Calculated properties

Task: estimate the hybrid DFT (HSE06) result for In<sub>3</sub>Sc<sub>2</sub>YN<sub>6</sub> (space group Cm).
Answer: computed bandgap 2.16 eV

Q: What does DFT (r2SCAN) give for Ag<sub>3</sub>AsSe<sub>3</sub> (space group R3c) (biaxial ε<sub>∥</sub> = -1.5%, (0001) plane)?
A: The reciprocal of the direction-averaged inverse hole effective mass is 0.454 mₑ.

Task: estimate the WC result for ordered Mg<sub>0.6</sub>Hg<sub>0.4</sub>S<sub>0.2</sub>Te<sub>0.8</sub> (space group R3m) ([1-100] axis strained uniaxially by +1%).
Answer: volume per atom 32.2 Å3/atom

Q: What does hybrid DFT (HSE06) give for MgPb2Zn3Te6 (space group Pmm2)?
A: The computed bandgap is 1.25 eV.